Simulation summary

Task: estimate the AM05 result for wurtzite AlP (#186) (remark: doubtful: it includes the strain energy of another functional's geometry).
Answer: energy difference ΔE with respect to the zincblende phase 2.23 meV/atom

Q: What does GFN1-xTB (tight binding) give for wurtzite BeTe (P63mc)?
A: The energy difference ΔE with respect to the zincblende phase is 5.83 meV/atom.

Q: What does PBEsol+SOC give for wurtzite AlAs (P63mc) (remark: doubtful: it includes the strain energy of another functional's geometry)?
A: The energy difference ΔE with respect to the zincblende phase is 4.95 meV/atom.

Task: estimate the DFT (r2SCAN) result for wurtzite SiGe (P63mc).
Answer: energy difference ΔE with respect to the zincblende phase 13.88 meV/atom

Task: estimate the GFN1-xTB (tight binding) result for GaAs (P63/mmc).
Answer: energy difference ΔE with respect to the zincblende phase 255.4 meV/atom

Q: What does RPA@r2SCAN give for wurtzite ZnSe (#186)?
A: The energy difference ΔE with respect to the zincblende phase is 5.60 meV/atom.

Task: estimate the RPA@r2SCAN result for GaSb (#225).
Answer: energy difference ΔE with respect to the zincblende phase 269.7 meV/atom

Q: What does PET-MAD-S 1.6+D3(BJ) (machine-learned potential) give for cinnabar (HgS) (#154)?
A: The energy difference ΔE with respect to the zincblende phase is -47.12 meV/atom.

Q: What does TM give for wurtzite BP?
A: The energy difference ΔE with respect to the zincblende phase is 9.30 meV/atom.

Q: What does WC give for NiAs-type MgSe (remark: doubtful: it includes the strain energy of another functional's geometry)?
A: The energy difference ΔE with respect to the zincblende phase is -43.87 meV/atom.

Task: estimate the SCAN result for hexagonal ZnTe (#186) (remark: doubtful: it includes the strain energy of another functional's geometry).
Answer: energy difference ΔE with respect to the zincblende phase 7.29 meV/atom

Task: estimate the GFN1-xTB (tight binding) result for wurtzite InP.
Answer: energy difference ΔE with respect to the zincblende phase 12.64 meV/atom

Q: What does GFN1-xTB (tight binding) give for wurtzite BeSe?
A: The energy difference ΔE with respect to the zincblende phase is 9.87 meV/atom.

Q: What does hybrid DFT (HSE06) give for CdO (Pm-3m) (remark: doubtful: it includes the strain energy of another functional's geometry)?
A: The energy difference ΔE with respect to the zincblende phase is 421.2 meV/atom.

Task: estimate the DFT (r2SCAN) result for BeO (#87).
Answer: energy difference ΔE with respect to the zincblende phase 95.22 meV/atom

Task: estimate the hybrid DFT (HSE06) result for NiAs-type MgTe (#194) (remark: doubtful: it includes the strain energy of another functional's geometry).
Answer: energy difference ΔE with respect to the zincblende phase 50.55 meV/atom

Q: What does PET-OMat-S (machine-learned potential) give for BAs (P63/mmc)?
A: The energy difference ΔE with respect to the zincblende phase is 1033 meV/atom.

Q: What does PET-MAD-S 1.6 (machine-learned potential) give for AlSb (P42/mnm)?
A: The energy difference ΔE with respect to the zincblende phase is 76.85 meV/atom.

Q: What does hybrid DFT (HSE06) give for wurtzite GaP (remark: doubtful: it includes the strain energy of another functional's geometry)?
A: The energy difference ΔE with respect to the zincblende phase is 8.82 meV/atom.

Task: estimate the PET-OMat-S (machine-learned potential) result for CdSe (#194).
Answer: energy difference ΔE with respect to the zincblende phase 178.2 meV/atom